Computed values

compound & space group & theory & remark & energy of mixing ΔE_mix (reference states: CdF2 and SrF2, both in space group Fm-3m) [meV per atom] \\
\hline
SrCdF4 & P4/mmm, No. 123 & vdW-DF & doubtful: the cell and its end members may not have kept one structure & 19.04 \\